{"formula": "CsBa2Ti2F11", "sg": "I-4m2", "xc": "r2SCAN+U", "electron DOS effective mass [m_0]": 12, "CB effective density of states at room temperature [cm^-3]": 1.1e+21, "energy difference from the first conduction band to the next with the same spin [eV]": 0.00, "absolute energy difference between the majority- and minority-spin conduction band edges [eV]": 0.65, "mh* (DOS) [m_0]": 21, "effective density of states for holes at room temperature [cm^-3]": 2.4e+21}
{"formula": "NaLi2AcAs2", "sg": "P-3m1", "xc": "r²SCAN", "electron DOS effective mass [m_0]": 1.4, "CB effective density of states at room temperature [cm^-3]": 4.3e+19, "energy distance from the lowest conduction band to the next [eV]": 1.56, "hole mass [m_0]": 0.54, "mh* (DOS) [m_0]": 0.94, "effective density of states for holes at room temperature [cm^-3]": 2.3e+19}
{"formula": "FeH2P3O10", "sg": "P21/c", "xc": "r2SCAN+U", "electron DOS effective mass [m_0]": 37, "CB effective density of states at room temperature [cm^-3]": 5.7e+21, "energy difference from the first conduction band to the next with the same spin [eV]": 0.00, "hole mass [m_0]": 15, "mh* (DOS) [m_0]": 10, "effective density of states for holes at room temperature [cm^-3]": 8.3e+20}
{"formula": "Ba2YbSbO6", "sg": "Fm-3m", "xc": "r²SCAN", "electron DOS effective mass [m_0]": 5.0, "CB effective density of states at room temperature [cm^-3]": 2.8e+20, "energy difference from the first conduction band to the next with the same spin [eV]": 3.75, "absolute energy difference between the majority- and minority-spin conduction band edges [eV]": 3.21, "hole mass [m_0]": 3.2, "mh* (DOS) [m_0]": 4.5}
{"formula": "RbMnHP3O10", "sg": "C2", "xc": "r2SCAN+U", "electron DOS effective mass [m_0]": 1.5, "CB effective density of states at room temperature [cm^-3]": 4.5e+19, "energy difference from the first conduction band to the next with the same spin [eV]": 0.87, "absolute energy difference between the majority- and minority-spin conduction band edges [eV]": 2.51, "hole mass [m_0]": 4.5, "mh* (DOS) [m_0]": 2.6}
{"formula": "Na3Ag5Br8", "sg": "R-3m", "xc": "r2SCAN+rVV10", "electron DOS effective mass [m_0]": 0.26, "CB effective density of states at room temperature [cm^-3]": 3.4e+18, "energy distance from the lowest conduction band to the next [eV]": 1.12, "hole mass [m_0]": 0.70, "mh* (DOS) [m_0]": 2.5, "effective density of states for holes at room temperature [cm^-3]": 9.9e+19}
{"formula": "MgCo3MnO8", "sg": "C2", "xc": "r2SCAN+U", "electron DOS effective mass [m_0]": 2.1, "CB effective density of states at room temperature [cm^-3]": 7.6e+19, "energy difference from the first conduction band to the next with the same spin [eV]": 0.14, "hole mass [m_0]": 4.3, "mh* (DOS) [m_0]": 4.1, "effective density of states for holes at room temperature [cm^-3]": 2.1e+20}
{"formula": "K3Tm2BiTe6", "sg": "C2/m", "xc": "r2SCAN+rVV10", "electron DOS effective mass [m_0]": 1.7, "CB effective density of states at room temperature [cm^-3]": 5.4e+19, "energy distance from the lowest conduction band to the next [eV]": 0.07, "hole mass [m_0]": 1.7, "mh* (DOS) [m_0]": 3.7, "effective density of states for holes at room temperature [cm^-3]": 1.8e+20}
{"formula": "K2HgZn2H6", "sg": "P-1", "xc": "r²SCAN", "electron DOS effective mass [m_0]": 1.6, "CB effective density of states at room temperature [cm^-3]": 5.3e+19, "energy distance from the lowest conduction band to the next [eV]": 0.33, "hole mass [m_0]": 1.3, "mh* (DOS) [m_0]": 3.2, "effective density of states for holes at room temperature [cm^-3]": 1.4e+20}
{"formula": "C20H26MnN4O12S2", "sg": "P-1", "xc": "r2SCAN+rVV10", "electron DOS effective mass [m_0]": 13, "CB effective density of states at room temperature [cm^-3]": 1.2e+21, "energy difference from the first conduction band to the next with the same spin [eV]": 0.54, "absolute energy difference between the majority- and minority-spin conduction band edges [eV]": 0.00, "mh* (DOS) [m_0]": 11, "effective density of states for holes at room temperature [cm^-3]": 8.8e+20}
{"formula": "strontium selenite", "sg": "P21/c", "xc": "r²SCAN", "electron DOS effective mass [m_0]": 2.6, "CB effective density of states at room temperature [cm^-3]": 1e+20, "energy distance from the lowest conduction band to the next [eV]": 0.17, "hole mass [m_0]": 5.8, "mh* (DOS) [m_0]": 15, "effective density of states for holes at room temperature [cm^-3]": 1.4e+21}
{"formula": "RbHf2Br9", "sg": "P2/c", "xc": "r2SCAN+rVV10", "electron DOS effective mass [m_0]": 3.4, "CB effective density of states at room temperature [cm^-3]": 1.6e+20, "energy distance from the lowest conduction band to the next [eV]": 0.06, "hole mass [m_0]": 4.3, "mh* (DOS) [m_0]": 5.0, "effective density of states for holes at room temperature [cm^-3]": 2.8e+20}
{"formula": "AgFeV2O7", "sg": "P-1", "xc": "r2SCAN+U", "electron DOS effective mass [m_0]": 6.3, "CB effective density of states at room temperature [cm^-3]": 4e+20, "energy difference from the first conduction band to the next with the same spin [eV]": 0.00, "hole mass [m_0]": 4.1, "mh* (DOS) [m_0]": 6.7, "effective density of states for holes at room temperature [cm^-3]": 4.3e+20}
{"formula": "C13H18N8", "sg": "P-1", "xc": "r2SCAN+rVV10", "electron DOS effective mass [m_0]": 3.5, "CB effective density of states at room temperature [cm^-3]": 1.7e+20, "energy distance from the lowest conduction band to the next [eV]": 0.21, "hole mass [m_0]": 8.3, "mh* (DOS) [m_0]": 7.1, "effective density of states for holes at room temperature [cm^-3]": 4.7e+20}
{"formula": "LaAcH6", "sg": "R-3m", "xc": "r²SCAN", "electron DOS effective mass [m_0]": 1.4, "CB effective density of states at room temperature [cm^-3]": 4.3e+19, "energy distance from the lowest conduction band to the next [eV]": 0.00, "hole mass [m_0]": 0.30, "mh* (DOS) [m_0]": 0.30, "effective density of states for holes at room temperature [cm^-3]": 4.1e+18}
{"formula": "silver sulfide", "sg": "P4/nmm", "xc": "r2SCAN+rVV10", "electron DOS effective mass [m_0]": 0.24, "CB effective density of states at room temperature [cm^-3]": 3e+18, "energy distance from the lowest conduction band to the next [eV]": 1.04, "hole mass [m_0]": 0.43, "mh* (DOS) [m_0]": 0.75, "effective density of states for holes at room temperature [cm^-3]": 1.6e+19, "expt.": "Ag2S (α, acanthite, P21/c): hole mass 1.096 m_e (polycrystal)"}